1. ScHCp2 adsorbed on Al/Sc-terminated Al3Sc(111): rev-vdW-DF2 d(Sc_ads–Al_surf), shortest 2.81 Å, d(C_ads–Sc_surf), shortest 2.52 Å, d(H_ads–Al_surf), shortest 1.86 Å, d(H_ads–Sc_surf), shortest 2.14 Å, longest Sc-C bond length in the adsorbate 2.73 Å, C-C bond length of the adsorbed species 1.42 Å